Simulation summary

crystal  symmetry  theory  result
Ba4Sn3O10  Cmce  the study of doping limits (r²SCAN, against HSE06's band edges)  depth of the n-type pinning level below the bottom of the conduction band 0.86 eV; E$_{pin}$(p-type) − E$_{VBM}$ 1.18 eV
tetragonal AlZn$_{2}$CuS$_{4}$  I-42m  the study of doping limits (r²SCAN, against HSE06's band edges)  depth of the n-type pinning level below the bottom of the conduction band 1.13 eV; E$_{pin}$(p-type) − E$_{VBM}$ 0.42 eV
CsCu2TaSe4  Ama2  the study of doping limits (r²SCAN+rVV10, against HSE06's band edges)  depth of the n-type pinning level below the bottom of the conduction band 0.84 eV; E$_{pin}$(p-type) − E$_{VBM}$ -0.33 eV; lesser of the p-type doping limit above E$_{V}$ and the n-type doping limit below E$_{C}$ -0.33 eV
wurtz-stannite CdAg$_{2}$GeS$_{4}$  -  the study of doping limits (r²SCAN+rVV10, against HSE06's band edges)  depth of the n-type pinning level below the bottom of the conduction band 0.46 eV; E$_{pin}$(p-type) − E$_{VBM}$ 0.27 eV
cubic Pd$_{2}$Pr$_{2}$O$_{7}$  Fd-3m  the study of doping limits (r²SCAN, against HSE06's band edges)  depth of the n-type pinning level below the bottom of the conduction band -0.85 eV; E$_{pin}$(p-type) − E$_{VBM}$ 0.19 eV
orthorhombic Ti$_{2}$ErNaO$_{6}$  Pmn2$_{1}$  the study of doping limits (r²SCAN, against HSE06's band edges)  depth of the n-type pinning level below the bottom of the conduction band 0.26 eV; E$_{pin}$(p-type) − E$_{VBM}$ 2.36 eV
kesterite copper magnesium tin selenide  -  the study of doping limits (r²SCAN, against HSE06's band edges)  depth of the n-type pinning level below the bottom of the conduction band 0.26 eV; E$_{pin}$(p-type) − E$_{VBM}$ 0.24 eV
TlSrPS4  Pnma  the study of doping limits (r²SCAN, against HSE06's band edges)  depth of the n-type pinning level below the bottom of the conduction band 0.92 eV
monoclinic CuAs$_{2}$  P2$_{1}$/c  the study of doping limits (r²SCAN, against HSE06's band edges)  depth of the n-type pinning level below the bottom of the conduction band 0.22 eV; E$_{pin}$(p-type) − E$_{VBM}$ -0.43 eV; lesser of the p-type doping limit above E$_{V}$ and the n-type doping limit below E$_{C}$ -0.43 eV
triclinic PbRb$_{2}$O$_{2}$  P-1  the study of doping limits (r²SCAN, against HSE06's band edges)  depth of the n-type pinning level below the bottom of the conduction band -0.16 eV
ζ-niobium(V) oxide  -  the study of doping limits (r²SCAN, against HSE06's band edges)  depth of the n-type pinning level below the bottom of the conduction band -0.35 eV; E$_{pin}$(p-type) − E$_{VBM}$ 1.82 eV
rhombohedral Sb$_{2}$Se$_{2}$S  R-3m  the study of doping limits (r²SCAN+rVV10, against HSE06's band edges)  depth of the n-type pinning level below the bottom of the conduction band 0.14 eV; E$_{pin}$(p-type) − E$_{VBM}$ -0.20 eV
kesterite ZnAg$_{2}$GeS$_{4}$  I-4  the study of doping limits (r²SCAN, against HSE06's band edges)  depth of the n-type pinning level below the bottom of the conduction band 0.55 eV; E$_{pin}$(p-type) − E$_{VBM}$ 0.22 eV
monoclinic SnHgCu$_{2}$Se$_{2}$S$_{2}$  C2  the study of doping limits (r²SCAN+rVV10, against HSE06's band edges)  depth of the n-type pinning level below the bottom of the conduction band 0.048 eV; E$_{pin}$(p-type) − E$_{VBM}$ -0.01 eV
monoclinic ThTl$_{2}$Se$_{3}$  P2$_{1}$/m  the study of doping limits (r²SCAN+rVV10, against HSE06's band edges)  depth of the n-type pinning level below the bottom of the conduction band 0.58 eV; E$_{pin}$(p-type) − E$_{VBM}$ -0.11 eV
stannite-type CZGS  -  the study of doping limits (r²SCAN+rVV10, against HSE06's band edges)  depth of the n-type pinning level below the bottom of the conduction band 0.84 eV; E$_{pin}$(p-type) − E$_{VBM}$ 0.18 eV; lesser of the p-type doping limit above E$_{V}$ and the n-type doping limit below E$_{C}$ 0.18 eV